First-principles data

WTiB2 (110) [Amm2] (5.5 Å film) was studied in HSE06 (remark: doubtful: it includes the strain energy of another functional's geometry), where its surface formation energy equals 3.53 J/m2.
The neutral V_W defect (next to 8 Al and 4 Cu) in Al10Cu2MoW3 [P4/mmm] (32-atom cell) was studied in HSE06, where its DOS within ~0.4 eV of EF equals 0.149 states/eV per atom.
Ni4SrP2 (110) [Cmmm] (14.9 Å film) was studied in r²SCAN+rVV10, where its workfunction equals 4.55 eV.
A neutral O vacancy (next to 2 Ga and 1 Ta) in Ga2TaSbO8 [Cmmm] (24-atom cell) was studied in r²SCAN, where its mean outward NN displacement Δr around the defect equals 0.304 Å and its maximum atomic displacement in the host lattice equals 0.458 Å.
ZrTi6Sn2Si2 [R3m] was studied in PET-OMAD-S (machine-learned potential), where its shear sound speed (polycrystalline) equals 2.845 km/s and its Debye characteristic temperature from elastic data equals 368.1 K.
A neutral La vacancy (site 2 of 2) in La3GeSe2 [Immm] (30-atom cell, from the pure elements) was studied in PBEsol, where its defect formation enthalpy ΔHf equals 3.91 eV.
Within N12, InRh4Ca2Sb3 [C222] is found to have a DOS within ~0.4 eV of EF of 0.609 states/eV per atom.
Within PBEsol, AuIrTi4 [P4/mmm] (remark: without LO-TO splitting) is found to have a highest optical phonon frequency at Γ of 337 cm^-1.
NbAgRb2S4 (010) [Fddd] (6.8 Å film) was studied in PBEsol, where its surface formation energy equals 0.19 J/m2.
Within PET-OMat-S (machine-learned potential), In4CuLiP2S4 [Pmn2_1] is found to have a formation enthalpy of -0.55 eV/atom.
The neutral Sb_i defect in In2PSb [Pm] (24-atom cell) was studied in r²SCAN+rVV10, where its computed highest occupied to lowest unoccupied eigenvalue gap equals 0.000 eV.
Within HSE06, the S_N defect (site 1 of 4) in GeSiN2O [Pc] (1 in 16) is found to have a lattice constant a of 5.163 Å, a unit cell dimension b of 8.321 Å, a lattice parameter c of 5.705 Å, a mean dopant–neighbour distance over the 3 closest atoms of 2.315 Å and a change in average atomic volume of 4.268 %.
Ga2Y2Mg (100) [P4/mbm] (3.7 Å film) was studied in PBEsol, where its DOS within ~0.2 eV of EF equals 1.178 states/eV per atom.
The Cu_Pd defect in Ga2Pd4ScMg [P4/mmm] (1 in 16) was studied in r²SCAN+rVV10 (remark: doubtful: it includes the strain energy of another functional's geometry), where its ΔE_sub equals 1.09 eV.
Sn3NiPt2La3 (10-10) [P-62m] (13.1 Å film) was studied in PET-OMat-S (machine-learned potential), where its surface formation energy equals 0.89 J/m2.
Within r²SCAN, GaMoO4 [I4_1md] is found to have a largest single-site spin moment (m_max) of 0.886 μ_B.
The neutral Ba_i defect in Fe2YBa3O9 [P-3m1] (30-atom cell) was studied in PBEsol+DMFT, where its largest long-lived d-shell local moment in the paramagnetic state equals 4.523 μ_B and its maximum instantaneous local moment of a d shell equals 4.571 μ_B.
Within r²SCAN, the (001) surface of Sc5S2 [C2/c] (12.4 Å film) is found to have a DOS within ~0.2 eV of EF of 1.091 states/eV per atom.
Within PET-OMat-S (machine-learned potential), Mo substituting for Ti in TiCoNiGa [F-43m] (1 in 8) is found to have a ΔE_sub of 1.72 eV.
Within PBEsol, SnRh3 (111) [Pm-3m] (11.3 Å film) is found to have a surface formation energy of 1.57 J/m2.
Within WC, the Nb_Si defect in wurtzite-stannite CdCu2SiS4 (1 in 4) is found to have a net μ_spin per cell of 0.999 μ_B and a largest single-site spin moment (m_max) of 0.573 μ_B.
SnHg2SiAs4 (100) [I-4] (9.0 Å film) was studied in HISS, where its electron affinity χ equals 4.18 eV.
In2V3HfC2 [P3m1] was studied in r²SCAN+rVV10, where its volume per atom equals 14.2 Å^3/atom.
Within PBEsol+DMFT, half-Heusler NiMgSb is found to have a largest long-lived d-shell local moment in the paramagnetic state of 0.052 μ_B and a maximum instantaneous local moment of a d shell of 0.903 μ_B.
BeZnTe2 [I-42d] was studied in PBEsol, where its average electron effective mass equals 0.34 m0.
Si2GeSn [R3m] was studied in r²SCAN, where its lattice constant a equals 4.090 Å and its lattice parameter c equals 40.19 Å.
Within r²SCAN, La substituting for Ba (12-fold site) in Ba3Mg2Cu2Sb4 [P-3m1] (1 in 12) is found to have a computed largest gap near EF of 0.210 eV and a computed highest occupied to lowest unoccupied eigenvalue gap of 0.000 eV.
CuYAs2 (100) [I4/mmm] (7.7 Å film) was studied in PBEsol, where its DOS within ~0.2 eV of EF equals 0.389 states/eV per atom.
Within PBEsol, Sr4Mg3Ag [P4/mmm] is found to have a volume per atom of 33.2 Å^3/atom.
Fe3Ge (110) [Fm-3m] (8.0 Å film) was studied in PBEsol+DMFT, where its largest long-lived d-shell local moment in the paramagnetic state equals 2.466 μ_B and its maximum instantaneous local moment of a d shell equals 2.706 μ_B.
Within r²SCAN+rVV10, the neutral V_W defect in WFeO4Cl [P4/nmm] (28-atom cell) (remark: not the ground state) is found to have a net μ_spin per cell of 14 μ_B.
Within SOGGA, Nb3Ti5C4 [Cm] is found to have a DOS within ~0.4 eV of EF of 0.673 states/eV per atom.